compound & system & theory & min. d(O–W), adsorbate O to surface W [Å] & largest change in O–H bond distance upon adsorption [Å] \\
\hline
H2O adsorbed on the bare (110) facet of W & coverage 0.88 per nm², intact & r²SCAN+rVV10 & 2.26 & 0.009 \\